First-principles data

[SCAN] CoB2O4 (cobalt metaborate) (space group C2/c) (remark: not the ground state; doubtful: it includes the strain energy of another functional's geometry): heat of formation = -2.21 eV per atom
[rVV10] Sn2Ge3Se6 (space group C2) (remark: doubtful: it includes the strain energy of another functional's geometry): heat of formation = -0.28 eV per atom
[PBEsol] MgPdCuGe (space group F-43m): heat of formation = -0.34 eV per atom
[r2SCAN] BaSrPb2O6 (space group Imm2): heat of formation = -1.91 eV per atom